First-principles data

InAl5As3Sb3 in P3m1, trigonal, ε_biax = -1% in the (11-20) plane / PBEsol / lowest ω_opt(Γ) (< 0 if imaginary) 31.44 cm^-1
RbKLi2Se2 in P4mm, +1.5% biaxial strain in the (110) plane / PBEsol / theoretical min. direct gap 2.357 eV
Al4AsSe3 in I4/mmm / r2SCAN / density 4.476 g/cm^3 / mean nearest-neighbour (NN) spacing 2.655 Å / a 5.372 Å / unit cell dimension c 10.79 Å / average of the 6 shortest interatomic distances from the Se site 2.701 Å
W3P in Pm-3n / PBEsol / cell volume per atom 14.5 Å³ per atom
Y2In2GaN5 in R-3m, rhombohedral / HISS (remark: without LO-TO splitting) / highest-frequency Γ mode without LO–TO splitting 651 cm^-1
Cu2PdZn4 in I4/mmm, tetragonal / PBEsol / bulk resistivity at room temperature 10.8 μΩ-cm
RbK4AuP2 in R-3m / PBEsol / elastic stiffness coefficient c33 49.72 GPa / elastic stiffness coefficient c44 4.21 GPa / Voigt-Reuss-Hill Poisson ratio ν_VRH 0.329 / longitudinal sound speed in the polycrystalline material 3.071 km/s / polycrystalline shear wave velocity 1.551 km/s / θD from elastic constants 166.8 K
LaIrZn in P-6m2, hexagonal / PET-OMat-S (machine-learned potential) (remark: without LO-TO splitting) / highest-frequency Γ mode without LO–TO splitting 215 cm^-1
CoNi3 in I4/mmm, tetragonal / r2SCAN / density 9.250 g/cm^3 / mean nearest-neighbour (NN) spacing 2.453 Å / a 3.469 Å / unit cell dimension c 7.013 Å / average of the 12 shortest interatomic distances from the Ni site 2.462 Å
wolframite-type nickel(II) molybdate in P2/c, monoclinic, ε_biax = -3% in the (001) plane / HSE06 (remark: not the ground state) / d_max from Mo to its first coordination shell 2.110 Å / lattice strain Δd/d0 of the (001) planes 2.374 %
TaCoPtZn in I-4m2, tetragonal / vdW-DF / electronic density of states near the Fermi level (within about 0.2 eV) 0.589 states/eV per atom / ⟨vF⟩ 2.029 10⁵ m/s
Lu2Te3 in P21/m / SevenNet-0 (machine-learned potential) / lowest ω_opt(Γ) (< 0 if imaginary) 34.10 cm^-1
HfPt4Se9Te in P3m1, trigonal, ε_biax = +1.6% in the (0001) plane / HSE06+D3(BJ) / cell volume per atom 20.7 Å³ per atom
Ti2SSe3 in Pm / LDA / electronic density of states near the Fermi level (within about 0.2 eV) 0.279 states/eV per atom
RuNO2F6 in Cmmm, orthorhombic, external pressure of 6 GPa / LDA / lowest ω_opt(Γ) (< 0 if imaginary) -73.23 cm^-1
Hg6S4SeTe in P3m1 / PBEsol / ΔHf -0.17 eV per atom
LaCr2Si2C in P4/mmm, tetragonal, -1% axial strain in the [001] direction / SevenNet-0 (machine-learned potential) / strain energy per atom 0.696 meV per atom / uniaxial stress (+ tensile, − compressive) -1.519 GPa
AuBO2 in Fmmm, orthorhombic / r2SCAN / lowest ω_opt(Γ) (< 0 if imaginary) 82.28 cm^-1
Sn2PbSi5 in P-42m, tetragonal, using the Sn2GeSi5 cell parameters / HSE06 (remark: without LO-TO splitting) / highest-frequency Γ mode without LO–TO splitting 484 cm^-1
CaMgSi2Al in I-4m2, tetragonal / r2SCAN+D3(BJ) / theoretical Eg 0.00 eV
RuRhAl2 in Fm-3m, cubic, using the RuNiAl2 cell parameters / r2SCAN / λe-ph 0.107 / electronic mean free path at T = 300 K 47.88 nm
BaSrPdMg in R3m, rhombohedral / optB86b-vdW / electronic density of states near the Fermi level (within about 0.2 eV) 0.751 states/eV per atom
Mg4SeTe3 in I-42m, +1.6% biaxial strain in the (001) plane, other dimensions held / evGW@r2SCAN / theoretical Eg 3.90 eV
PbCd4Te4Se in Imm2 / LDA / me* 0.32 m₀